ML NbOBr2 (structure type: NbOI2), under +1% biaxial strain, relaxed from a polar initial structure | r2SCAN+rVV10 (remark: not checked against measurements) | lattice constant along the metal-oxygen chain axis: 3.908 Å | lattice constant along the halogen-bridged axis: 7.069 Å | thickness t between the top and bottom planes of atoms: 4.19 angstrom | metal dimerization (long minus short metal-metal distance across the halogen bridges): 1.023 Å | in-plane 2D polarization: 161 pC/m | effective charge per metal atom averaged over the polar displacement: 9.4 e
reaction AlH2(Me-amd)* → AlH(Me-amd)* + H* on Al/Co-terminated CoAl(110), Me-amd: N,N'-dimethylacetamidinate | rev-vdW-DF2 (remark: this method puts whole depositions too far uphill) | reaction energy at infinite separation of the adsorbed species: -0.11 eV
•SiO_3 dangling-bond defect in the near-interface region of a nitrided SiO2/Si(001) stack, 5.8 Å into the amorphous SiO2 from interface 1, total charge 0, reaction: Si• + H2 → Si-H + H | LC-ωPBE (remark: one path at one site in one model; the same calculation in HSE06 missed its lab check) | activation energy of the forward reaction: 0.44 eV | E_a,rev: 0.31 eV | E_FS − E_IS: 0.13 eV
a Ge dangling bond (backed by two Si and one Ge) near the interface of SiO2 on relaxed Si0.75Ge0.25(001), 0.9 Å into the Si0.75Ge0.25 from interface 1, Fermi level at the VBM of Si0.75Ge0.25, against H2 molecules | HISS (remark: one site in one model; not checked against measurements) | formation energy of the charge state +1 defect from the hydrogen-passivated site: 1.24 eV | formation energy of the charge state 0 defect from the hydrogen-passivated site: 1.07 eV | formation energy of the charge state -1 defect from the hydrogen-passivated site: 1.86 eV
Ir2LaAs2 [P4/nmm], after r2SCAN structural relaxation | r2SCAN with spin–orbit coupling | specific Sharvin conductance, (001) plane: 0.266 ×10¹⁵ S/m² | specific Sharvin conductance, (100) plane: 0.397 ×10¹⁵ S/m² | specific Sharvin conductance, (110) plane: 0.371 ×10¹⁵ S/m² | specific Sharvin conductance, (101) plane: 0.390 ×10¹⁵ S/m² | specific Sharvin conductance, (111) plane: 0.369 ×10¹⁵ S/m²
amorphous SiO2 with 4.1×10¹⁴ OH/cm², reaction O-H* + Ru(EtCp)(dmpd) → O-Ru(EtCp)* + Hdmpd (Ru(EtCp)(dmpd) = (2,4-dimethylpentadienyl)(ethylcyclopentadienyl)ruthenium) at a full inhibitor layer of (dimethylamino)trimethylsilane (bound by SiMe3(NMe2) + H* → SiC3H9* + C2H7N; 2.8 per nm²), in-plane cell area 1.45 nm², pressure of the gas 10 Pa | transition-state theory on ωB97M-V//r2SCAN+rVV10 (remark: not checked against measurements; from a constrained structure, not a true saddle; one patch of a glass that a learned potential made; the slab has a lower form; with estimated vibrations) | Arrhenius activation energy referenced to the adsorbed state at 250 °C: 2.67 eV | common logarithm of the forward reaction rate coefficient (per second, from the adsorbed state) at 250 °C: -12.4 | decadic logarithm of the reverse reaction rate constant, k in s⁻¹, at 250 °C: 7.3 | log10 γ (γ = reaction probability per collision) at 250 °C: -25.2
an isolated pair of neutral He and Sc atoms, lowest electronic state found, relative to the separate atoms | scalar-relativistic r2SCAN (remark: not checked against measurements) | pair potential V(r) at r = 2 Å: 0.499 eV | pair potential V(r) at r = 2.2 Å: 0.361 eV | pair potential V(r) at r = 2.4 Å: 0.272 eV | pair potential V(r) at r = 2.6 Å: 0.205 eV | pair potential V(r) at r = 2.8 Å: 0.151 eV | pair potential V(r) at r = 3 Å: 0.109 eV
polar orthorhombic (Pca21) HfO2 with Gd on 6.25% of the cation sites and compensating vacancies on 1.56% of the O sites, (111) film at +2% biaxial strain, one quasi-random Hf30Gd2O63 cell, single domain, axis 1 the long one and 3 along the polarization as counted from fluorite | DFT (r2SCAN) (remark: not checked against measurements) | e33: -1.64 C/m² | e31: -3.24 C/m² | e32: -2.02 C/m² | e15: -0.56 C/m² | e24: 0.57 C/m²
one ruthenium atom on an unsupported hexagonal BN monolayer with a 21.8° tilt boundary of five- and seven-membered rings, with N-N bonds | rev-vdW-DF2 on r2SCAN+rVV10 geometries (remark: not checked against measurements; the highest hop lies on one face, not in the crossing) | through-layer migration barrier for an atom landing on the upper face, relative to its landing site: 0.96 eV | crossing barrier from the lower face to the upper face, with the landed adatom as initial state: 1.98 eV
dissociative electron attachment to gas-phase Mo(CF3)Cl5 producing MoCl5⁻ and CF3 | PBE0-D3(BJ)//ωB97X-D3(BJ) (remark: not checked against measurements) | thermodynamic threshold energy at 0 K: -3.86 eV
ordered inverse spinel SnZn2O4 [P4_122], interstitial Mg atom (Mg_i) | hybrid DFT (HSE06) (remark: a further charge may be stable; a lower state may be missing; this method missed its lab check) | lowest stable charge state q: 0.00 e
Si-terminated fluorite CoSi2(111) under a thin melt-quenched Ta layer, layer of 26 atoms per nm², mean of 2 samples, cut with its top layer 0.77 Å above the next (Co) layer, 147 Å² surface cell | LAK + Boltzmann transport (remark: the same calculation in r2SCAN missed its lab check on pure metals; a learned potential made the layer; so thin a layer can crystallize, which makes the result depend on the cell) | 1 − p, with p the Fuchs specularity parameter (0 for specular reflection): 0.715 | thickness-normalized surface resistivity contribution, Δρ·t per surface, thick film: 13.62 μΩ cm nm
PdBiSe [P2_13], after r2SCAN structural relaxation | r2SCAN + Boltzmann transport with a constant mean free path (remark: this method missed its lab check; the mean Hall coefficient's sign depends on the scattering that is assumed) | low-field ordinary Hall constant at 295 K (positive if hole-like): 8.00 ×10⁻¹⁰ m³/C
the intermediate in the aqueous cleavage of the In-N bond of In(OH)F(H2O)-NHIn(OH)2(H2O) (a cluster model of InN) by HCl, 3 further explicit waters, etchant at 1 mol/L, its parts already together, a path on which the metal first binds the new group; at this point: with the bond whole and a new group other than water on the metal | ωB97M-V/SMD//B3LYP-D4 | WBI(In–N_leaving): 0.46 | q_IAO(central In): 1.47 e | charge of the departing N atom in the intrinsic atomic orbital basis: -1.01 e | Wiberg bond index of the newly formed In–Cl bond: 0.72
Mo(110) surface reaction H* + ZnCl* → HCl* + Zn* | optB88-vdW//rev-vdW-DF2 (remark: this method puts whole depositions too far uphill) | reaction energy at infinite separation of the adsorbed species: 1.87 eV
S at the asymmetric 52.2° grain boundary (3 -4 0)/(2 -11 10) (Σ75) in CsCl-type RuAl, lowest arrangement found, 3.0 solute atoms per nm² | RPBE (remark: not checked against measurements; the solute changed the boundary's structure) | mean segregation energy E_seg per solute atom referenced to the lowest-energy site in bulk RuAl (negative = favorable): -3.57 eV
interstitial Mo in amorphous In2O3, averaged over the lowest-energy site in each cell | DFT (r2SCAN) (remark: not checked against measurements; a learned potential made the glass; charge or spin leaves the guest in some cells; a charge between them is left out, as it didn't stay on the guest; inside a band) | trap level E_t − E_v (+6/0): 1.69 eV
H2SO4-assisted hydrolysis of the Si–N bond in the silicon nitride cluster model Si(NH2)3-NH2 in aqueous solution, extra explicit H2O: 3, etchant: 1 mol/L, preassociated, mechanism: associative | r2SCAN-D4/SMD//B3LYP-D4 (remark: this method missed its lab check; in ωB97M-V/SMD it lies below a neighboring minimum, so is no barrier from that side) | G(TS2) − G(separated reactants) for H transfer at 25 °C: -83.8 kJ mol⁻¹
SiH3N(C(CH3)(NCH3))(CH3) adsorbed on a silicon-terminated NiSi2(111) slab | rev-vdW-DF2 | nearest-neighbour N_ads–Si_surf distance: 1.92 angstrom | largest C-N bond length inside the adsorbate: 1.47 angstrom | length of the C–C bond in the adsorbed state: 1.49 angstrom | N–Si bond length in the adsorbate: 1.80 angstrom | largest Si-H bond length inside the adsorbate: 1.50 angstrom
hydrogen at an interstitial site near the junction of monoclinic-phase HfO2(001) and amorphous SiO2, 0.9 Å into the amorphous SiO2 from interface 1, bonded to 1 O at charge +1, bonded to 1 Si at charge -1, Fermi level at the VBM of monoclinic HfO2, against H2 molecules | HISS (remark: one site in one model; the H stays a proton, with its electrons on the stack's own atoms; not checked against measurements) | ΔE_f, charge state 0: 2.31 eV
amorphous In-Ga-O with In:Ga = 1:1, In atom (bonded to 5 O at 2.08 to 2.17 Å), defect-free, melt-quenched sample 4 | r2SCAN with semicore states (remark: such values missed their lab check, which had only other elements; a learned potential made the glass) | C_Q(¹¹⁵In): 266 MHz
amorphous MoO3, OH coverage 4.1 nm⁻² (native MoOx model), reaction O-H* + Hf(MeCp)2Me(OMe) → O-Hf(MeCp)2Me* + MeOH (Hf(MeCp)2Me(OMe) = methoxo(methyl)bis(methylcyclopentadienyl)hafnium), lateral cell area: 1.46 nm² | rev-vdW-DF2//r2SCAN+rVV10 (remark: not checked against measurements; one patch of a glass that a learned potential made) | reaction energy from the separated reactants to the separated products: -0.93 eV
bare W(110) versus amorphous Si3N4 with 4.3 NH2 and 4.3 NH per nm², initial uptake of HfCl4 after the inhibitor 1-hexyne (100 Pa; a full layer wherever it stays), precursor at 10 Pa | transition-state theory on rev-vdW-DF2//r2SCAN+rVV10 (no better than guessing on published processes) (remark: this method missed its lab check on sticking probabilities; first steps on ideal surfaces, not a film's selectivity; one patch of a glass that a learned potential made; the limits are for a further step that takes 1 s or no time; the slab has a lower form; this approach missed its lab check on selectivity; uptake on Si3N4 may be too high; uptake on W(110) is rough) | minimum log10 ratio of the uptake rate on W(110) to that on Si3N4 at 150 °C: -34.7 | minimum log10 ratio of the uptake rate on W(110) to that on Si3N4 at 250 °C: -31.5 | minimum log10 ratio of the uptake rate on W(110) to that on Si3N4 at 350 °C: -29.3 | upper estimate of log10 of the uptake rate on W(110) relative to Si3N4 at 150 °C: -28.5 | upper estimate of log10 of the uptake rate on W(110) relative to Si3N4 at 250 °C: -23.9 | upper estimate of log10 of the uptake rate on W(110) relative to Si3N4 at 350 °C: -20.8
ZrC [Fm-3m], V_Zr–H complex, H coordinated to 5 Zr, host C in off-lattice positions, vacancy formation energy included, H referenced to H2 gas and removed Zr to elemental Zr | r2SCAN+rVV10 on rescaled r2SCAN geometries (remark: not checked against measurements) | dissolution energy neglecting zero-point vibrations: 7.14 eV | zero-point-corrected dissolution energy (zero-point term from r²SCAN): 7.16 eV